Computed values

A surface Co atom (bonded to 7 Si, and to N of the adsorbate; 1.3 Å below the adsorbate-free surface's top heavy atom) beside intact adsorbed NO on bare CoSi2(111), ending in a Si-Co-Si trilayer (coverage 0.91 per nm²) was studied in PBEsol ΔSCF on r2SCAN+rVV10 geometries (remark: its lab check passed, but had no case like this), where its EB(Co 2p3/2) − EB(substrate Co 2p3/2) equals 0.05 eV.

A surface Co atom (bonded to 9 Co, and to 2 F of the adsorbate; 0.2 Å above the adsorbate-free surface's top heavy atom) beside reacted NF3 (split into N (on Co) and 3 × F (on Co)) on adsorbate-free Co (0001) facet (coverage 1.19 per nm²) was studied in r2SCAN ΔSCF on r2SCAN+rVV10 geometries (remark: its lab check passed, but had no case like this; other products may be lower; about the mean of a spin-split line), where its EB(Co 2p3/2) − EB(substrate Co 2p3/2) equals -0.13 eV, its initial-state contribution to the Co 2p3/2 core-level shift relative to the substrate peak equals -0.17 eV and its Co 2p3/2 final-state shift vs. the substrate line equals 0.04 eV.